HSE06 ΔSCF on r2SCAN geometries predicts that the O atom (of those within 4 Å) whose 1s level changes most at an O vacancy holding one H (charge +1) in a-InGaO (In:Ga = 1:2) (remark: not checked against measurements; a learned potential made the glass; without the cell's charged background, about 0.2 eV higher per unit of positive charge; some sites aren't minima in HSE06; some sites include a lasting rearrangement of the glass) has a mean O 1s core-level binding-energy shift over 24 sites (relative to the O mean in the defect-free film) of 0.27 eV, an Eb(O 1s, lowest of 24 sites) − Eb(O 1s, defect-free film mean) of -1.02 eV, an O 1s binding energy minus its mean over O atoms in the defect-free film, highest of 24 sites of 1.07 eV, an average O 1s binding energy shift of the 6 O atoms coordinated by 3 Ga, with respect to the O average in the defect-free film of 0.49 eV, an O 1s XPS binding energy shift from the oxygen average of the defect-free film, mean of the 3 sites coordinated to 2 In and 1 Ga of -0.23 eV and an O 1s XPS binding energy shift from the oxygen average of the defect-free film, mean of the 3 sites coordinated to 2 In and 2 Ga of 0.26 eV.